Simulation summary

| compound | system | method | remark | CBM depth below vacuum [eV] |
|---|---|---|---|---|
| molybdenum ditelluride (MoTe₂) | two-dimensional crystal, in-plane uniaxial ε = +3%, ⊥ shortest lattice translation | r²SCAN | - | 4.08 |
| PtSSe | two-dimensional crystal | PW91 | doubtful | 4.84 |
| WMoSe₄ | two-dimensional crystal, +1.5% in-plane biaxial strain | LDA | - | 4.06 |
| WMoS4 | sheet, +2% uniaxial strain in its plane, at right angles to a shortest lattice vector, other dimensions held | r²SCAN | - | 4.38 |
| bismuth telluride (Bi₂Te₃) | two-dimensional crystal | HSE06 | - | 4.29 |
| MgZnCl₄ | two-dimensional crystal | HSE06 | - | 2.57 |
| gold(I) bromide (AuBr) | two-dimensional crystal | PBEsol | - | 3.38 |
| BiSbTe₃ | two-dimensional crystal | r²SCAN | doubtful | 4.37 |
| antimony trisulfide (Sb₂S₃) | two-dimensional crystal | PBEsol | - | 4.25 |
| GeSb₂SeTe₃ | two-dimensional crystal, -2.4% in-plane biaxial strain | PBEsol | doubtful | 4.33 |
| Bi2OS2 | sheet | PBE | - | 4.16 |
| molybdenum disulfide (MoS₂) | two-dimensional crystal, +3% uniaxial strain along the shortest lattice vector, other dimensions fixed | r²SCAN | - | 4.63 |
| tin selenide (SnSe) | two-dimensional crystal, constrained to the GeSe lattice | PBEsol | - | 3.23 |
| GaTe | sheet | PBEsol | - | 3.82 |
| cadmium iodide (CdI₂) | two-dimensional crystal | r²SCAN | - | 3.75 |
| CdSeMoO₆ | two-dimensional crystal | HSE06@PBE | - | 4.59 |
| indium monosulfide (InS) | two-dimensional crystal, +0.8% in-plane biaxial strain | PBE+D3 | - | 4.51 |
| HfSeTe | sheet, +3% biaxial strain in its plane | WC | - | 4.72 |
| GST124 (GeSb₂Te₄) | two-dimensional crystal | HSE06@PBE | doubtful | 3.96 |
| yttrium oxybromide (YOBr) | two-dimensional crystal, constrained to the SbOBr lattice | PBEsol | - | 2.52 |
| GeBiSbTe₄ | two-dimensional crystal | WC | doubtful | 4.27 |
| YTeI | two-dimensional crystal | r²SCAN | doubtful | 4.12 |
| Pb₂SSe | two-dimensional crystal, +1.5% in-plane biaxial strain | WC | doubtful | 3.28 |
| HfZrSn2S8 | sheet | r²SCAN | - | 6.24 |
| zirconium nitride bromide (ZrNBr) | two-dimensional crystal, +2% in-plane biaxial strain | HSE06@PBE | - | 4.16 |
| HfTiS4 | sheet, +3% biaxial strain in its plane | PBEsol | - | 5.70 |
| HfPt₂SSe₅ | two-dimensional crystal, uniaxial Δa/a0 = -1%, with a the shortest lattice vector | PW91 | doubtful | 4.77 |
| Hf₂TiS₆ | two-dimensional crystal | r²SCAN | - | 5.59 |
| InBiSb₄Se₆Te₃ | two-dimensional crystal | r²SCAN+D4 | doubtful | 4.71 |
| Ga₂TeSe | two-dimensional crystal, +3% in-plane biaxial strain | PBEsol | doubtful | 4.58 |
| tungsten disulfide (WS₂) | two-dimensional crystal | LDA | - | 4.06 |
| WMoO₆ | two-dimensional crystal | PBEsol+U | doubtful | 6.73 |